First-principles data

GAM run on ScHfN2 (P6_3/mmc) finished: calculated bandgap energy = 0.00 eV